Simulation summary

Task: estimate the r2SCAN result for orthorhombic Pt1 Rh1 Ru1 Ti1 [Pmmm].
Answer: interband ε2 (0.5 eV) 49, interband ε2 (0.75 eV) 27, interband ε2 (1 eV) 30, interband ε2 (1.25 eV) 40, interband ε2 (1.5 eV) 39 and interband ε2 (2 eV) 47

Q: What does r2SCAN give for orthorhombic Ag5 Ca1 Ga7 [Imm2]?
A: The width of hyperbolic range is 0.00 eV and the mean interband ε2 from 800 to 2500 nm is 75.

Q: What does r²SCAN+rVV10 give for monoclinic Cl1 Np1 O2 [P21/m]?
A: The calculated least direct gap is 1.14 eV and the calculated band gap with spin-orbit coupling is 0.84 eV.

Q: What does r2SCAN give for orthorhombic Cu1 Rh4 Zr3 [Pmmm]?
A: The elastic constant (C44) is 87.2 GPa, the elastic constant (C55) is 61.4 GPa and the elastic constant (C66) is 74.1 GPa.